formula & system & method & remark & result \\
\hline
isolated slab with 4 metal-atom layers built from bulk ferroelectric Pca21 Hf$_{0.5}$Zr$_{0.5}$O$_{2}$ in the (101) orientation & spontaneous polarization along c, Hf/Zr/Hf/Zr plane sequence, 1 OH⁻/37 Å² added to the + face, 1 H⁺/37 Å² to the − face & r²SCAN on r²SCAN+rVV10 geometries & not checked against measurements; the bare film is only metastable & reaction energy relative to the bare film per pair of charges added to the surfaces, with uptake of H$_{2}$O (negative if favorable) -2.807 eV \\
isolated slab with 5 metal-atom layers built from bulk ferroelectric Pca21 ZrO$_{2}$ in the (111) orientation & polar c axis, 1 O adsorbed as peroxide per 46 Å² cell on each surface & LDA on r²SCAN+rVV10 geometries & not checked against measurements; includes the effect of the field from its faces' net charge; it may have no barrier to the lower form; only metastable & ΔE per O added as peroxide (from bare film + O$_{2}$, ΔE < 0 favourable) -0.212 eV \\